We ran r2SCAN on Na2CdSiSe4 in Pmn21 and found that its formation energy is -0.9 eV per atom.
When Sr4PtO6 in R-3c is calculated with r2SCAN, the formation energy is -2.5 eV per atom.
We ran HSE06 on rhombohedral AlIn3O6 in R3, #146 and found that its formation energy is -1.9 eV per atom.
When cubic TiZrN2 in Fd-3m, #227 is calculated with r2SCAN, the formation energy is -1.9 eV per atom.
When Co2ZrGe in Pnma is calculated with r2SCAN, the formation energy is -0.4 eV per atom.
When orthorhombic BiLuS3 in Pnma, #62 is calculated with r2SCAN+rVV10, the formation energy is -1.4 eV per atom.
When triclinic Al2In2Zn3CdAs4S4 in P1, #1 is calculated with r2SCAN, the formation energy is -0.7 eV per atom.
When orthorhombic AlMnTi2 in Pmma, #51 is calculated with r2SCAN, the formation energy is -0.3 eV per atom.
When tetragonal Al2CdMgLi2P4 in I-4, #82 is calculated with r2SCAN, the formation energy is -0.7 eV per atom.
We ran r2SCAN on tetragonal PbAl2Pd2Ir in P4/nmm, #129 and found that its formation energy is -0.7 eV per atom.
We ran r2SCAN+rVV10 on monoclinic Zr2N2Po in P2_1/m, #11 and found that its formation energy is -1.6 eV per atom.
When CuAl3O6 in Cm is calculated with r2SCAN, the formation energy is -2.6 eV per atom.